Computed values

Within RPBE, As3CsHg4 (#123) is found to have a density of states within about 0.2 eV of the Fermi level of 0.313 states/eV per atom.
NbS2 (#194) (at p = 8 GPa) was studied in GFN1-xTB (tight binding), where its density of states within about 0.2 eV of the Fermi level equals 1.255 states/eV per atom.
BiLiO6Pb2 (#123) was studied in PBE (remark: doubtful), where its density of states within about 0.2 eV of the Fermi level equals 0.085 states/eV per atom.
La2MnS6Ti (#225) was studied in LDA, where its density of states within about 0.2 eV of the Fermi level equals 0.500 states/eV per atom, its spin polarisation near the Fermi level equals -24.18 % and its largest spin moment on one atom equals 2.012 μB.
MnFeGe2 (P21) (+0.8% uniaxial strain along [100]) was studied in PBE, where its density of states within about 0.2 eV of the Fermi level equals 0.705 states/eV per atom, its spin polarisation near the Fermi level equals -62.55 %, its largest spin moment on one atom equals 1.994 μB, its energy relative to the unstrained cell equals 0.538 meV/atom and its uniaxial stress, positive in tension equals 1.604 GPa.
Within AM05, CHf2N3Ti2 (#160) (+2% (0001) biaxial strain) is found to have a density of states within about 0.2 eV of the Fermi level of 0.384 states/eV per atom.
Within PBE+D3(BJ), AsNbSe2Te2 (#187) is found to have a density of states within about 0.2 eV of the Fermi level of 0.712 states/eV per atom.
AuNdPb (#194) was studied in r²SCAN+D3(BJ), where its density of states within about 0.2 eV of the Fermi level equals 1.772 states/eV per atom, its spin polarisation near the Fermi level equals 80.00 % and its largest spin moment on one atom equals 3.188 μB.
Within PBE, ordered YRe2Si0.5Ge0.5C (#38) (+2.4% (001) biaxial strain) is found to have a density of states within about 0.2 eV of the Fermi level of 0.524 states/eV per atom, an energy relative to the unstrained cell of 15.95 meV/atom and a mean in-plane stress, positive in tension of 6.777 GPa.
Y2GaP3 (P-6m2) was studied in WC (remark: doubtful), where its density of states within about 0.2 eV of the Fermi level equals 0.294 states/eV per atom.
Within WC, BNiSi2Ti5 (#38) is found to have a density of states within about 0.2 eV of the Fermi level of 0.948 states/eV per atom.
zincblende CuO was studied in revPBE, where its density of states within about 0.2 eV of the Fermi level equals 1.152 states/eV per atom and its mean Fermi velocity equals 2.810 10⁵ m/s.
Ge2NiPt (#11) (+1.5% (001) biaxial strain) was studied in MS2, where its density of states within about 0.2 eV of the Fermi level equals 0.318 states/eV per atom.
Within PBE, SbSmTe (#129) is found to have a density of states within about 0.2 eV of the Fermi level of 2.474 states/eV per atom, a spin polarisation near the Fermi level of 78.61 % and a largest spin moment on one atom of 5.325 μB.
Within PBE, CuNiPt2 (#187) is found to have a density of states within about 0.2 eV of the Fermi level of 1.380 states/eV per atom, a mean Fermi velocity of 2.670 10⁵ m/s, a spin polarisation near the Fermi level of -65.95 %, a largest spin moment on one atom of 0.807 μB, a Drude plasma energy (mean over directions) of 5.699 eV and a Drude plasma energy (in the basal plane) of 6.418 eV.
Within PBEsol, hcp Ta (P63/mmc) is found to have a density of states within about 0.2 eV of the Fermi level of 1.232 states/eV per atom and a mean Fermi velocity of 5.043 10⁵ m/s.
Al2CoIr (#123) was studied in PBEsol, where its density of states within about 0.2 eV of the Fermi level equals 0.314 states/eV per atom, its mean Fermi velocity equals 3.927 10⁵ m/s, its spin polarisation near the Fermi level equals 14.64 % and its largest spin moment on one atom equals 0.245 μB.
ordered Si0.5Ge0.125Sn0.375 (#8) (+2% [100] uniaxial strain) was studied in PBEsol, where its density of states within about 0.2 eV of the Fermi level equals 0.040 states/eV per atom, its energy relative to the unstrained cell equals 3.054 meV/atom and its uniaxial stress, positive in tension equals 1.931 GPa.
Within PBE, a 2D sheet of Fe2GeI2Pb is found to have a density of states within about 0.2 eV of the Fermi level of 0.814 states/eV per atom, a spin polarisation near the Fermi level of -59.30 % and a largest spin moment on one atom of 2.800 μB.
Within LAK, FeMnNi6 (#123) is found to have a density of states within about 0.2 eV of the Fermi level of 0.342 states/eV per atom, a spin polarisation near the Fermi level of -19.41 % and a largest spin moment on one atom of 3.713 μB.
A 2D sheet of NbS2Se2W (uniaxial strain εxx = -0.5%, x ∥ shortest lattice vector) was studied in PBE, where its density of states within about 0.2 eV of the Fermi level equals 0.504 states/eV per atom.
hcp Ir (P63/mmc) (at 20 GPa) was studied in r2SCAN, where its density of states within about 0.2 eV of the Fermi level equals 1.058 states/eV per atom.
Within PBE, O4TiW (#119) is found to have a density of states within about 0.2 eV of the Fermi level of 0.344 states/eV per atom.
A 2D sheet of MoNbSe4 was studied in optB88-vdW, where its density of states within about 0.2 eV of the Fermi level equals 0.681 states/eV per atom.